Calculated properties

Crystal	Space group	Case	Functional	Remark	Result
IrO2	P42/mnm	(110) top surface, current in that plane and perpendicular to [001], single crystal with fully diffuse surfaces	r2SCAN + a Boltzmann size-effect model	not checked against measurements; its bulk resistivity comes from a calculation that missed its lab check	295 K resistivity of a 5 nm-thick film 13.3 μΩ cm; 295 K resistivity of a 10 nm-thick film 10.6 μΩ cm; 295 K resistivity of a 20 nm-thick film 8.94 μΩ cm
reaction Ti(N(CH3)2)* + H* → Ti* + HN(CH3)2* on Si-terminated TiSi(210) (axes b < c < a)	-	-	RPBE//rev-vdW-DF2	this method puts whole depositions too far uphill	reaction energy E_rxn, non-interacting separate adsorbates 0.36 eV
OH-terminated α-cristobalite SiO2(101) with 4.9 single Si-OH groups per nm²	-	band of the Si-O stretch of OH bonded to Si (mixed with the motion of the slab's own bonds; bend of OH bonded to Si; 3 modes per cell) at the reacting site after the step Hf-O-H* + HfCl4 → Hf-O-HfCl3* + HCl (earlier: HfCl4 binds at O-H and loses Cl as HCl, then H2O replaces the grafted group's Cl with OH, releasing HCl (three times)), supercell cross-section 1.6 nm²	r2SCAN+rVV10	such values missed their lab check in r2SCAN+rVV10; the product may have lower forms	harmonic wave number of the lowest-energy mode in the band 952 1/cm; maximum harmonic wavenumber among the band's modes 997 1/cm; ν̃_harm (E ⊥ surface) 959 1/cm; IR frequency in the harmonic approximation, with the E-field along the surface 965 1/cm
Mo(110), with half a layer of O in threefold hollows (2×1)	-	C atom (in CH3; bonded to 3 H, and to 3 Mo of the surface) of reacted GaMe3 (split into C2H6Ga (on O) and CH3 (on Mo)), coverage 0.89 per nm²	r2SCAN ΔSCF on r2SCAN+rVV10 geometries	not checked against measurements; other products may be lower	C 1s core-electron binding energy shift (ΔCEBE) from C attached to 3 H and one Ga in gaseous Me3Ga, with the substrate's pre-adsorption work function φ added -0.72 eV; initial-state part of the C 1s shift (relative to C bonded to 3 H and Ga in gaseous GaMe3, after adding the adsorbate-free surface's work function) 2.13 eV; final-state (screening) part of the C 1s shift (relative to C bonded to 3 H and Ga in gaseous GaMe3, after adding the adsorbate-free surface's work function) -2.85 eV
La2InGe2	P4/mbm	r2SCAN structure	LAK	-	product of bulk resistivity and electron mean free path for current along a, with constant mean free path 33.5 ×10⁻¹⁶ Ω m²; product of bulk resistivity and electron mean free path for current along c, with constant mean free path 15.1 ×10⁻¹⁶ Ω m²; resistivity × mean free path (constant MFP, based on direction-averaged conductivity) 23.8 ×10⁻¹⁶ Ω m²
ethylenediamine adsorbed on bare Cu(111)	-	coverage 1.14 per nm², intact	r2SCAN+rVV10	-	Bader charge on the adsorbate (net, positive for electron loss) 0.15 e; Δφ upon adsorption -1.86 eV
gaseous Au(C9H18N2)(hmds) (C9H18N2 has SMILES CC(C)N1[C-]=[N+](C(C)C)CC1)	-	from the crystal with space group C2/c, 2 formula units per primitive cell	rev-vdW-DF2	-	dipole moment μ 8.86 D; mean distance between bonded gold and carbon atoms 1.983 angstrom; mean distance between bonded gold and nitrogen atoms 2.023 angstrom
the aqueous cleavage of the Ge-O bond of Ge(OH)2F-OSiH3 (a cluster model of SiGe's oxide) by H3PO4	-	3 further explicit waters, etchant at 1 mol/L, associative path	r2SCAN-D4/SMD//B3LYP-D4	this method missed its lab check	G(product complex) − G(separated reactants) at 25 °C 9.6 kJ/mol
gaseous GaMe2(nPr)⁻	-	doublet, anion of: dimethyl(propyl)gallium	ωB97X-D3(BJ)	the ion is at best metastable	zero-point energy E_ZP 4.424 eV
I-covered Al(111) at a coverage of 3.6 I atoms/nm², starting from the clean surface	-	reaction I(g) → I(surface), 0.83 nm^2 surface supercell	RPBE//r2SCAN+rVV10	r2SCAN+rVV10 missed its lab check	ΔE_r averaged over coverage from 0 to this value -2.01 eV
reaction SiH* → H* + Si* on Sc/Si-terminated ScSi(010) (axes c < a < b)	-	-	RPBE//rev-vdW-DF2	the program warned about an electronic state	activation energy (E_a) relative to the adsorbed reactant state 0.41 eV
gas-phase dissociation ZnCl(Me-amd) → Zn(Me-amd) + Cl	-	Me-amd: N,N'-dimethylacetamidinato	ωB97M-V//ωB97X-D3(BJ)	not checked against measurements	ΔE_diss(0 K) 4.70 eV
Y2Si2O7 (amorphous)	-	reaction Y-O + H2O → Y-OH + H-O of one molecule with one Y-O bond, for one 2.31 Å bond chosen as representative, with 7 O around the Y under attack and 1 Si plus 2 Y around the leaving O, at 87° and 127° to the bond	r2SCAN+rVV10	a learned potential made the glass; other bonds change too	zero-point vibrational energy correction for the pre-reactive complex with respect to the separated molecule and glass 0.11 eV
an N vacancy near the interface of Si3N4 on Si(001)	-	3.7 Å into the amorphous Si3N4 from interface 1, at a site bonded to 3 Si, Fermi level at the VBM of Si, against N2 molecules	HSE	one site in one model; not checked against measurements	formation energy (q = +1) 3.99 eV; formation energy (q = 0) 4.59 eV; formation energy (q = -1) 5.33 eV
the gas-phase reaction SiMe3(nBu) → SiHMe3 + C4H8	-	C4H8: 1-butene	transition-state theory on CCSD(T)//PBE0-D3(BJ)	not checked against measurements	lg(k∞/s⁻¹) at T = 200 °C -26.8; lg(k∞/s⁻¹) at T = 300 °C -19.7; lg(k∞/s⁻¹) at T = 400 °C -14.7
Cu2O(100) with 5.6 bridging OH/nm² (model of native copper oxide)	-	reaction HfCp(OMe)3 → Hf(C5H5)(OMe)2* + OMe* (with one of the surface's OH pulled off it and onto the Hf, so that the unit has no bond to the surface; HfCp(OMe)3 = (cyclopentadienyl)trimethoxohafnium), 1.43 nm² slab cell, gas phase at 10 Pa	transition-state theory on HSE06-D3(BJ)//r2SCAN+rVV10	r2SCAN+rVV10 missed its lab check on sticking probabilities; a product has no bond to the surface, and might desorb; the product can fall back, so it assumes a further step that takes 1 s; with estimated vibrations	log10 of the net turnover frequency in s⁻¹ at 150 °C, neglecting competing reactions -2.2; log10 of the net turnover frequency in s⁻¹ at 250 °C, neglecting competing reactions -5.1; log10 of the net turnover frequency in s⁻¹ at 350 °C, neglecting competing reactions -7.1; log10 of the net turnover frequency in s⁻¹ at 450 °C, neglecting competing reactions -8.5
4H-SiC	P63mc	C on Si's site next to interstitial C, 4H polytype, charge +1, Cs symmetry, local vibrational mode: the 3rd highest of 7	r²SCAN	-	Δω_harm (¹²C→¹³C at both defect C atoms) -22.8 1/cm
monoclinic HfO2	P21/c	interstitial Hf, net spin 0 μB at charge +2 and 1 μB at charge +1	HSE	a lower electronic state was found; such barriers missed their lab check, and real ones can be far lower	electron capture barrier E_b (classical, CCD, initial charge state q = +2) 0.16 eV; Marcus barrier for conduction-band electron capture by the +2 charge state 0.13 eV
non-crystalline In–Ga–Zn oxide with [In]:[Ga]:[Zn] = 2:1:3	-	O vacancy holding one H (charge +1)	r²SCAN	not checked against measurements; a learned potential made the glass; without the cell's charged background, about 0.2 eV higher per unit of positive charge; with the core hole its sign may differ	initial-state O 1s binding energy shift (averaged over O atoms within 4 Å of the defect, relative to the same atoms in the defect-free structure, mean of 6 sites) 0.06 eV; initial-state O 1s binding energy shift (averaged over O atoms within 4 Å of the defect, relative to the same atoms in the defect-free structure, minimum of 6 sites) -0.03 eV; ΔBE(O 1s) (initial state, with defect minus without for the same atoms, mean over O at r ≤ 4 Å from the defect, max over 6 sites) 0.14 eV
first transition state in the aqueous cleavage of the Si-Si bond of Si(SiH3)(OH)2-SiH3 (a cluster model of silicon) by water (helped by ethylenediamine)	-	3 further explicit waters, etchant at 1 mol/L, associative path; at this point: Si-O forms and 2 H transfers	B3LYP-D4/C-PCM	-	interatomic distance r(Si-Si) for the bond to the departing group 2.347 angstrom; unsigned wavenumber of the imaginary mode 168 1/cm; forming Si–O bond distance 2.369 angstrom; ∠(forming bond, bond to LG) 78 °
NH2/H-terminated AlN(10-10) (one NH2 per surface Al, one H per surface N)	-	etch step *Al + *NH2 + HF(g) + HF(g) → *Al-F + HF(g) + NH3(g) (HF turning NH2 into NH3, with a second HF as the proton's relay), supercell cross-section 0.93 nm²	RPBE//r2SCAN+rVV10	not checked against measurements; a higher saddle may lie on the way; the saddle covers only a later part of the step	barrier height above the first point on the reaction path 0.70 eV; E(TS) − E(separated reactants) -0.48 eV; effective barrier (largest energy rise from an earlier to a later state along the pathway, including desorption) 0.70 eV
Co substituting for Al at the Σ3 (112)[1-10] symmetric tilt grain boundary in CsCl-type RuAl	-	1.15 solute atoms per nm²	r2SCAN + Landauer transport	this method missed its lab check on pure metals' clean boundaries; what a magnetic solute adds depends strongly on the functional; the functionals differ on the solute's moment; may not be converged	specific resistance of the spin-up channel 1.56 fΩ m²; specific resistance of the spin-down channel 1.52 fΩ m²
diffusion of the interstitial N in bulk L12 Al3Sc	-	-	r²SCAN	not checked against measurements	migration energy 1.06 eV
orthorhombic Hf0.5Zr0.5O2(100) on amorphous Al2O3	-	O atom (bonded to 3 Al at 1.76 to 2.01 Å; 1.3 Å into the amorphous Al2O3 from the interface) in a stack	HSE	one small model of the interface; the alloy is an ordered stand-in	ground-state intrinsic atomic orbital (IAO) charge on the oxygen atom -0.89 e
exit-channel complex of the gas-phase CoCl2 + SiH3 → CoCl + SiH3Cl abstraction	-	2S+1 = 3	PW6B95-D3(BJ)//ωB97X-D3(BJ)	not checked against measurements	relative enthalpy at 298 K (vs. separated reactants) -173.4 kJ/mol
AlMe2Cl adsorbed on GaN(10-10), with one NH2 on each top Ga and one H on each top N	-	molecular adsorption, coverage 1.01 nm⁻²	r2SCAN+rVV10	not checked against measurements	adsorption energy relative to ½ [AlMe2Cl]2 -1.27 eV
gas-phase reaction CH3CH(CH3)OH → CH3CHCH2 + H2O	-	-	transition-state theory on ωB97M-V//PBE0-D3(BJ) with Lindemann falloff	this method missed its lab check on main-group rates	log10 of the pressure-dependent rate constant in s⁻¹ at 300 °C and 100 Pa of N2 -10.9
Cu3Al	Pmmn	Cu vacancy, with the a axis shorter than b	r²SCAN	this method missed its lab check on diffusion in compounds	activation energy for diffusion along c (formation + migration), stoichiometric crystal at 300 °C 1.95 eV
a-InGaZnO4 (cooling rate 270 K/ps)	-	In atom (bonded to 4 O and 1 H; to 4 O without the defect; 1.97 Å from the defect) at interstitial H (charge -1; as H on metal; nearest metals Ga at 1.7 Å, In at 2.0 Å, In at 2.7 Å, Ga at 3.1 Å and Ga at 3.1 Å)	LAK on r2SCAN geometries	such values missed their lab check, which had only other elements; a learned potential made the glass; usually not the lowest form at this charge	¹¹⁵In NMR quadrupolar coupling parameter C_Q -85 MHz
amorphous TiO2 with 4.1 OH per nm²	-	reaction O-H* + Ru(tmm)(CO)3 → O-Ru(CO)3(tmm·H)* (Ru(tmm)(CO)3 = tricarbonyl(trimethylenemethane)ruthenium) at a full inhibitor layer of 3-hexyne (bound by hexyne + H* → C6H11*; 2.7 per nm²), 1.46 nm² cell, gas at 10 Pa	transition-state theory on rev-vdW-DF2//r2SCAN+rVV10	not checked against measurements; one patch of a glass that a learned potential made; with estimated vibrations	activation energy of the reaction from the adsorbed state, from the local Arrhenius slope at 250 °C 2.03 eV; log10 of the surface reaction rate constant relative to the adsorbed state, k in s⁻¹, T = 250 °C -6.9; log10 k_r (reverse reaction, k_r in s⁻¹) at 250 °C 4.2; lg(r_f / s⁻¹) per site, reverse reaction excluded, T = 250 °C -17.6
gas-phase reaction SiH2(py) → SiH2 + pyridine	-	py: pyridine	PBE0-D3(BJ)	not checked against measurements	DH_298 (bond dissociation enthalpy) 146.9 kJ/mol; molar reaction entropy Δ_rS_m at 298 K and 1 bar 147 J/(mol K)
bare, unpassivated (110) NiAl	-	surface Ni atom (bonded to 6 Al and 4 Ni, and to 2 C of the adsorbate; 0.1 Å above the adsorbate-free surface's top heavy atom; one of 2 alike) beside intact adsorbed C2H2, at a coverage of 1.08/nm²	r2SCAN+rVV10	-	minimum Ni–Al bond length 2.46 angstrom; longest Ni–Al bond 2.61 angstrom; Ni-Ni bond length (min) 2.84 angstrom; maximum bond distance r_max(Ni–Ni) 2.99 angstrom; shortest Ni–C bond length to the adsorbate 2.08 angstrom; maximum bond length r_max(Ni–C_ads) 2.09 angstrom